Calculated properties

According to r2SCAN on HSE06 geometries, Cr at the Al position in wurtzite AlN (space group P6<sub>3</sub>mc, No. 186) (charge 0, spin 3/2, about Cs symmetry, nucleus: Al with 4 N at 1.88 to 1.89 Å, 3.05 Å from the atom with the most spin) (remark: the isotropic part lacks core polarization) has an isotropic ²⁷Al hyperfine coupling a of 5.76 MHz and an axial ²⁷Al hyperfine coupling b (A∥ = a + 2b) of 0.79 MHz. According to PBEsol on HSE06 geometries, the Co interstitial in alpha-Al<sub>2</sub>O<sub>3</sub> (charge +2, spin 3/2, about Ci symmetry, nucleus: Al with 6 O at 1.83 to 2.01 Å, 3.69 Å from the atom with the most spin, mean of 2 alike) (remark: the isotropic part lacks core polarization) has an isotropic ²⁷Al hyperfine coupling a of 1.83 MHz and an axial ²⁷Al hyperfine coupling b (A∥ = a + 2b) of 0.50 MHz.